Calculated properties

r2SCAN predicts that the (010) facet of monoclinic CdAs2 (cadmium diarsenide) (#14) (8.0 Å thick film) has a nearest-neighbor distance averaged over all atoms of 2.503 Å, a z_max − z_min of the slab's atomic positions of 8.428 Å and a shortest interatomic contact of 2.440 Å.

r2SCAN gives the (001) facet of monoclinic K2IrO4 (#12) (11.6 Å thick film) a nearest-neighbor distance averaged over all atoms of 2.112 Å, a z_max − z_min of the slab's atomic positions of 9.312 Å and a shortest interatomic contact of 1.813 Å.

r2SCAN predicts that the (101) facet of tetragonal Rh5Ni4 (#139) (6.6 Å thick film) has a nearest-neighbor distance averaged over all atoms of 2.470 Å, a z_max − z_min of the slab's atomic positions of 5.188 Å and a shortest interatomic contact of 2.453 Å.

r2SCAN predicts that the (110) facet of tetragonal Zr4PdAu (#123) (9.3 Å thick film) has a nearest-neighbor distance averaged over all atoms of 2.831 Å, a z_max − z_min of the slab's atomic positions of 6.944 Å and a shortest interatomic contact of 2.712 Å.

r2SCAN predicts that the (110) facet of tetragonal Ni3InAl2 (#123) (4.1 Å thick film) has a nearest-neighbor distance averaged over all atoms of 2.455 Å, a z_max − z_min of the slab's atomic positions of 2.440 Å and a shortest interatomic contact of 2.387 Å.

HSE06+D3 gives a sheet of Li2SeI6 (R-3) (1 layer) a nearest-neighbor distance averaged over all atoms of 2.829 Å, a thickness excluding van der Waals radii of 3.278 Å and an a-axis length of 7.157 Å.

r2SCAN predicts that the (010) facet of orthorhombic ordered Ga0.5Al0.5N (#33) (12.6 Å thick film) has a nearest-neighbor distance averaged over all atoms of 1.867 Å, a z_max − z_min of the slab's atomic positions of 11.06 Å and a shortest interatomic contact of 1.781 Å.

r2SCAN predicts that the (110) facet of tetragonal TiNbRu2 (#123) (6.5 Å thick film) has a nearest-neighbor distance averaged over all atoms of 2.623 Å, a z_max − z_min of the slab's atomic positions of 4.619 Å and a shortest interatomic contact of 2.543 Å.

PBEsol gives the (010) facet of orthorhombic Mn2Fe3Al3 (#71) (7.9 Å thick film) (remark: doubtful) a nearest-neighbor distance averaged over all atoms of 2.360 Å, a z_max − z_min of the slab's atomic positions of 6.307 Å and a shortest interatomic contact of 2.254 Å.

r2SCAN gives the (010) facet of monoclinic SrCuMnTe3 (#11) (8.3 Å thick film) a nearest-neighbor distance averaged over all atoms of 2.700 Å, a z_max − z_min of the slab's atomic positions of 7.413 Å and a shortest interatomic contact of 2.520 Å.

r2SCAN gives the (10-10) facet of hexagonal Y3RhPd2Sn3 (#189) (13.0 Å thick film) a nearest-neighbor distance averaged over all atoms of 2.813 Å, a z_max − z_min of the slab's atomic positions of 11.40 Å and a shortest interatomic contact of 2.729 Å.

r2SCAN gives the (110) facet of cubic ZrFeRhGa (#216) (8.6 Å thick film) a nearest-neighbor distance averaged over all atoms of 2.609 Å, a z_max − z_min of the slab's atomic positions of 6.728 Å and a shortest interatomic contact of 2.582 Å.

r2SCAN gives the (10-10) facet of trigonal Cu2SnBi (#164) (11.0 Å thick film) a nearest-neighbor distance averaged over all atoms of 2.592 Å, a z_max − z_min of the slab's atomic positions of 9.827 Å and a shortest interatomic contact of 2.443 Å.

PBEsol gives a (001)-oriented film of RhPtPd4 (about 13 Å thick, orientation given in the ordered crystal's axes, with copper in place of the outermost palladium) a nearest-neighbor distance averaged over all atoms of 2.612 Å, a thickness excluding van der Waals radii of 11.77 Å and a nearest-neighbour separation between a substitutional atom and the host film of 2.518 Å.

r2SCAN gives the (10-10) facet of trigonal Sr2PtIn6 (#164) (11.4 Å thick film) a nearest-neighbor distance averaged over all atoms of 2.928 Å, a z_max − z_min of the slab's atomic positions of 9.504 Å and a shortest interatomic contact of 2.750 Å.

HSE06 gives the (010) facet of orthorhombic ordered Mg0.5Zn0.5S (#26) (13.5 Å thick film) a nearest-neighbor distance averaged over all atoms of 2.358 Å, a z_max − z_min of the slab's atomic positions of 11.61 Å and a shortest interatomic contact of 2.330 Å.

r2SCAN predicts that the (010) facet of orthorhombic V5Ni (#65) (12.0 Å thick film) has a nearest-neighbor distance averaged over all atoms of 2.452 Å, a z_max − z_min of the slab's atomic positions of 9.916 Å and a shortest interatomic contact of 2.417 Å.

PBEsol predicts that the (110) surface of BaCaZnAs2 (Cmc21) (16.7 Å film) has a nearest-neighbor distance averaged over all atoms of 2.722 Å, a z_max − z_min of the slab's atomic positions of 16.06 Å and a shortest interatomic contact of 2.441 Å.

r2SCAN predicts that the (100) facet of tetragonal ThCuAsO (#129) (3.9 Å thick film) has a nearest-neighbor distance averaged over all atoms of 2.355 Å, a z_max − z_min of the slab's atomic positions of 2.848 Å and a shortest interatomic contact of 2.286 Å.

r2SCAN predicts that the (001) surface of Nb5Ru6Pd (Immm) (6.4 Å film) has a nearest-neighbor distance averaged over all atoms of 2.623 Å, a z_max − z_min of the slab's atomic positions of 4.595 Å and a shortest interatomic contact of 2.571 Å.

HSE06 predicts that the (11-20) surface of ZnGa4As4S (R3m) (7.9 Å film) has a nearest-neighbor distance averaged over all atoms of 2.392 Å, a z_max − z_min of the slab's atomic positions of 6.593 Å and a shortest interatomic contact of 2.247 Å.

r2SCAN predicts that the (110) facet of tetragonal Rh5Al (#123) (7.7 Å thick film) has a nearest-neighbor distance averaged over all atoms of 2.542 Å, a z_max − z_min of the slab's atomic positions of 6.336 Å and a shortest interatomic contact of 2.456 Å.

PBEsol predicts that the (100) surface of Co2B (I4/mcm) (9.8 Å film) has a nearest-neighbor distance averaged over all atoms of 2.047 Å, a z_max − z_min of the slab's atomic positions of 8.756 Å and a shortest interatomic contact of 1.990 Å.

r2SCAN predicts that the (100) surface of Ba6Mg5Ag (Cmmm) (9.0 Å film) has a nearest-neighbor distance averaged over all atoms of 3.599 Å, a z_max − z_min of the slab's atomic positions of 6.264 Å and a shortest interatomic contact of 3.322 Å.